Simulation summary

HSE06@PBE predicts that the neutral O vacancy in ferroelectric TaLiO₃ (R3c, No. 161) (40-atom cell) has a calculated maximum bandgap in the neighbourhood of the Fermi energy of 3.946 eV and a calculated HOMO-LUMO gap of 1.279 eV. In the lab, undoped TaLiO3 (R3c) shows a band gap of 4.7 eV.

PET-OMat-S (machine-learned potential) predicts that the (1 0 0) tetragonal SnRh₂V surface (I4/mmm, No. 139) (6.0 Å film) has a surface energy σ of 1.74 J m⁻².

HSE06@PBE gives a 2D sheet of tetragonal GeO (P4/nmm, No. 129) (2 layers) an E_vac − E_VBM of 5.47 eV.

DFT (r2SCAN) gives the (101̄0) hexagonal TaCsTe₃ surface (P6₃/mmc, No. 194) (13.8 Å film) (remark: doubtful: it includes the strain energy of another functional's geometry) a surface energy σ of 0.10 J m⁻².

WC predicts that the (1 0 0) orthorhombic Ga₃In₂Sb₅ surface (Imm2, No. 44) (4.4 Å film) (remark: doubtful: it includes the strain energy of another functional's geometry) has a surface energy σ of 0.44 J m⁻².

DFT-PBEsol predicts that monoclinic Ni₃PtSi₄ (Pm, No. 6) has an electronic density of states near the Fermi level (within about 0.4 eV) of 0.303 states/eV per atom.

PET-MAD-S 1.6 (machine-learned potential) gives Ba2ZrTiO6 (Fm-3m) (remark: doubtful: the cell and its end members may not have kept one structure) a ΔH_mix relative to BaZrO₃ (Pm3̄m) and BaTiO₃ (Pm3̄m) of -2.694 meV/atom.

DFT-PBE predicts that the neutral N vacancy (next to 4 Mo and 2 W) in orthorhombic MoWN₂ (Cmce, No. 64) (32-atom cell) has a mean outward NN displacement Δr around the defect of 0.021 Å and a maximum host-atom displacement of 0.097 Å.